Simulation summary

Task: estimate the OFR2 result for CoPSe (space group P213, cubic).
Answer: formation energy per atom -0.53 eV atom⁻¹

Q: What does r²SCAN+SOC give for Ti2VMo2 (space group R-3m, rhombohedral)?
A: The formation energy per atom is -0.07 eV atom⁻¹.

Experiment gives GeSe (Pnma) a formation enthalpy of -50.3 kJ/mol (298.15 K, fluorine combustion calorimetry).
Q: What does HSE06 give for orthorhombic GeSe (remark: doubtful: it includes the strain energy of another functional's geometry)?
A: The formation energy per atom is -0.20 eV atom⁻¹.

Task: estimate the HSE06 result for HfRu4VN6 (space group P3m1, trigonal) (remark: doubtful: it includes the strain energy of another functional's geometry).
Answer: formation energy per atom -0.06 eV atom⁻¹

Task: estimate the HSE06 result for In3GaAlAs5 (space group Cm, monoclinic).
Answer: formation energy per atom -0.42 eV atom⁻¹

Task: estimate the r²SCAN+SOC result for BaAuIn3 (space group I4mm, tetragonal).
Answer: formation energy per atom -0.62 eV atom⁻¹

Task: estimate the SOGGA11 result for Ti2Ni3 (space group C2/m, monoclinic).
Answer: formation energy per atom -0.35 eV atom⁻¹

Q: What does PBEsol give for kesterite Ag2ZnSiS4?
A: The formation energy per atom is -0.52 eV atom⁻¹.

Q: What does r²SCAN+D4 give for Ag2AlGaS4 (space group I-4, tetragonal) (remark: doubtful: it includes the strain energy of another functional's geometry)?
A: The formation energy per atom is -0.83 eV atom⁻¹.

Task: estimate the PBEsol result for Pt3AuInSn (space group P3m1, trigonal).
Answer: formation energy per atom -0.30 eV atom⁻¹

Q: What does MS1 give for YCuInGa4 (space group P4/mmm) (remark: doubtful: it includes the strain energy of another functional's geometry)?
A: The formation energy per atom is -0.35 eV atom⁻¹.

In experiments on ZnMoO4 (P-1), the formation enthalpy is -1.9687 eV/atom.
Q: What does PBEsol give for ZnMoO4 (space group P2/c)?
A: The formation energy per atom is -1.85 eV atom⁻¹.

Q: What does GAM give for CuInSn (space group R-3m, rhombohedral)?
A: The formation energy per atom is 0.12 eV atom⁻¹.

Task: estimate the PET-MAD-S 1.6 (machine-learned potential) result for AgCuHgSiS4 (space group I-4, tetragonal).
Answer: formation energy per atom -0.47 eV atom⁻¹

Q: What does PET-OMAD-S+D3(BJ) (machine-learned potential) give for PtBr3I (space group C2/m, monoclinic)?
A: The formation energy per atom is -0.53 eV atom⁻¹.

Task: estimate the vdW-DF-cx result for YInN2 (space group I41/amd, tetragonal) (remark: doubtful: it includes the strain energy of another functional's geometry).
Answer: formation energy per atom -1.09 eV atom⁻¹

Task: estimate the PBEsol result for K2GeClBr3 (space group Immm).
Answer: formation energy per atom -1.40 eV atom⁻¹

Q: What does r²SCAN give for Mg2CuGaSe4 (space group I-42m, tetragonal)?
A: The formation energy per atom is -0.99 eV atom⁻¹.

Q: What does PBEsol give for Al2GaAs3 (space group R3, rhombohedral)?
A: The formation energy per atom is -0.39 eV atom⁻¹.

Q: What does r²SCAN give for La2NiAs2 (space group I4/mmm, tetragonal)?
A: The formation energy per atom is -1.16 eV atom⁻¹.

Task: estimate the r²SCAN+D3(BJ) result for BiSeBr (space group R3m, rhombohedral).
Answer: formation energy per atom -0.72 eV atom⁻¹

Q: What does HSE06 give for NbAsP (space group P4/nmm, tetragonal) (remark: doubtful: it includes the strain energy of another functional's geometry)?
A: The formation energy per atom is -0.63 eV atom⁻¹.

Task: estimate the PBEsol result for TiNb5N6 (space group R32, rhombohedral).
Answer: formation energy per atom -1.38 eV atom⁻¹

Task: estimate the r²SCAN+rVV10 result for SnGeMnTe4 (space group Cm, monoclinic) (remark: doubtful: it includes the strain energy of another functional's geometry).
Answer: formation energy per atom -0.22 eV atom⁻¹